Computed values

one Mg atom on free-standing single-layer h-BN with a one-ring hole of six atoms, mono-H-terminated at its 6 rim atoms by RPBE on r²SCAN+rVV10 geometries (remark: not checked against measurements) => cross-layer diffusion barrier starting at the landing site 1.86 eV
one Pb atom on free-standing graphene with a divacancy whose 4 rim atoms are each terminated by one H by rev-vdW-DF2 on r²SCAN+rVV10 geometries (remark: not checked against measurements) => cross-layer diffusion barrier starting at the landing site 3.71 eV, through-sheet diffusion barrier from the deepest site 3.80 eV
isolated Hf atom on defective free-standing ML 1T-PtS$_2$ (one V_S, upper S sublayer) by RPBE on r²SCAN+rVV10 geometries (remark: not checked against measurements; a trap on the path costs more to leave; from below, a trap on the path costs more to leave; assumes that the spin changes freely) => penetration barrier from above, relative to the landing site 2.32 eV, through-sheet diffusion barrier from below, starting at the landing site 0.16 eV
single Nb adatom on free-standing monolayer h-BN containing a B monovacancy with its 3 edge atoms substituted by O by r²SCAN+rVV10 (remark: not checked against measurements; a trap on the path costs more to leave; assumes that the spin changes freely) => cross-layer diffusion barrier starting at the landing site 1.53 eV
one Mo atom on defective free-standing monolayer 1H-MoS$_2$ (a single V_S in the upper face) under 4% biaxial tension by HSE06+rVV10 on r²SCAN+rVV10 geometries (remark: not checked against measurements; the top is a crossing of two electronic states; a lower path may be missing; a trap on the path costs more to leave; leaving the opening costs more) => penetration barrier from above, relative to the landing site 1.41 eV, through-sheet diffusion barrier from below, starting at the landing site 1.74 eV
one Pb atom on free-standing pristine monolayer 1H-MoS2 by r²SCAN+rVV10 (remark: not checked against measurements; assumes that the spin changes freely) => cross-layer diffusion barrier starting at the landing site 7.11 eV
isolated Sb atom on a suspended pristine 1T-ZrS$_2$ monolayer by RPBE on r²SCAN+rVV10 geometries (remark: not checked against measurements) => cross-layer diffusion barrier starting at the landing site 2.54 eV
lone zirconium adatom on suspended monolayer graphene with a subnanometre one-ring pore (six C atoms removed) whose 6 edge atoms are each capped by one hydrogen atom by rev-vdW-DF2 on r²SCAN+rVV10 geometries (remark: not checked against measurements) => cross-layer diffusion barrier starting at the landing site 0.81 eV
single Al adatom on free-standing pristine graphene under 4% biaxial tensile strain by RPBE on r²SCAN+rVV10 geometries (remark: not checked against measurements) => cross-layer diffusion barrier starting at the landing site 7.53 eV
single Fe atom on freestanding 1T-HfS$_2$ monolayer with two S vacancies at nearest sites on opposite faces by r²SCAN+rVV10 (remark: not checked against measurements; assumes that the spin changes freely) => cross-layer diffusion barrier starting at the landing site 1.97 eV
single W atom on suspended monolayer h-BN with a B monovacancy, 6% biaxial tension applied by RPBE on r²SCAN+rVV10 geometries (remark: not checked against measurements; assumes that the spin changes freely; leaving the opening costs more) => cross-layer diffusion barrier starting at the landing site 0.43 eV
isolated Ru atom on defective free-standing ML 1T-HfS$_2$ (one V_S, upper S sublayer) by rev-vdW-DF2 on r²SCAN+rVV10 geometries (remark: not checked against measurements; assumes that the spin changes freely) => penetration barrier from above, relative to the landing site 1.25 eV, through-sheet diffusion barrier from below, starting at the landing site 1.93 eV
Sc/1H-MoSe$_2$ monolayer with one upper-face Se monovacancy (one Sc atom, no substrate) by RPBE on r²SCAN+rVV10 geometries (remark: not checked against measurements) => penetration barrier from above, relative to the landing site 3.94 eV, through-sheet diffusion barrier from below, starting at the landing site 1.27 eV
one Al atom on free-standing monolayer h-BN with a single B vacancy, at 2% biaxial tension by r²SCAN+rVV10 (remark: not checked against measurements; the saddle is unconfirmed; leaving the opening costs more) => cross-layer diffusion barrier starting at the landing site 0.00 eV
single Ag atom on freestanding 1T-SnS$_2$ monolayer with two S vacancies at nearest sites on opposite faces by HSE06+rVV10 on r²SCAN+rVV10 geometries (remark: not checked against measurements) => cross-layer diffusion barrier starting at the landing site 0.59 eV, through-sheet diffusion barrier from the deepest site 0.63 eV
Pt (single atom) / free-standing pristine 1L 1H-WSe$_2$ by r²SCAN+rVV10 (remark: not checked against measurements) => cross-layer diffusion barrier starting at the landing site 2.46 eV
isolated Li atom on a suspended pristine GaS monolayer by rev-vdW-DF2 on r²SCAN+rVV10 geometries (remark: not checked against measurements) => cross-layer diffusion barrier starting at the landing site 1.23 eV
one Hf atom on free-standing graphene with a divacancy by rev-vdW-DF2 on r²SCAN+rVV10 geometries (remark: not checked against measurements; leaving the opening costs more) => cross-layer diffusion barrier starting at the landing site 2.13 eV
one Ag atom on a free-standing trigonal-prismatic (1H) MoS$_2$ monolayer with two adjacent S top-bottom pairs missing by RPBE on r²SCAN+rVV10 geometries (remark: not checked against measurements) => cross-layer diffusion barrier starting at the landing site 3.34 eV
one Li atom on free-standing monolayer h-BN with a 21.8° tilt boundary of pentagons and heptagons, with N-N bonds by rev-vdW-DF2 on r²SCAN+rVV10 geometries (remark: not checked against measurements; from below, a trap on the path costs more to leave) => penetration barrier from above, relative to the landing site 1.49 eV, through-sheet diffusion barrier from below, starting at the landing site 1.55 eV
single Cu atom on freestanding 1T-HfSe$_2$ monolayer with two Se vacancies at nearest sites on opposite faces by rev-vdW-DF2 on r²SCAN+rVV10 geometries (remark: not checked against measurements; the empty opening is metastable; leaving the opening costs more) => cross-layer diffusion barrier starting at the landing site 0.51 eV
one Bi atom on free-standing monolayer InSe with one Se vacancy in the upper face by r²SCAN+rVV10 (remark: not checked against measurements; the path crosses beside the opening; may not be converged; from below, a trap on the path costs more to leave) => penetration barrier from above, relative to the landing site 3.38 eV, through-sheet diffusion barrier from below, starting at the landing site 1.04 eV
one Pd atom on free-standing pristine monolayer 1H-MoS$_2$, at 6% biaxial tension by HSE06+rVV10 on r²SCAN+rVV10 geometries (remark: not checked against measurements; assumes that the spin changes freely) => cross-layer diffusion barrier starting at the landing site 1.96 eV
lone copper atom on a free-standing one-layer 1H-WS$_2$ membrane with one vacant S column (two S atoms missing) by HSE06+rVV10 on r²SCAN+rVV10 geometries (remark: not checked against measurements) => cross-layer diffusion barrier starting at the landing site 3.96 eV